According to the learned potential PET-MAD, at its own relaxed structure and not DFT's, In2Mo2O9 in P-3 has a volume after relaxation with a machine learning potential of 12.78 Å3/atom, a ML-potential energy of formation for structures optimised with the same potential of -1.842 eV per atom and a ΔE_MLIP vs. competing phases (all phases MLIP-relaxed) of 167 meV per atom.
At the the learned potential PET-OMATPES, at its own relaxed structure and not DFT's level, vanadium diphosphide (VP2) in Cmcm shows a volume after relaxation with a machine learning potential of 14.35 Å3/atom, a ML-potential energy of formation for structures optimised with the same potential of -0.536 eV per atom and a ΔE_MLIP vs. competing phases (all phases MLIP-relaxed) of 95 meV per atom.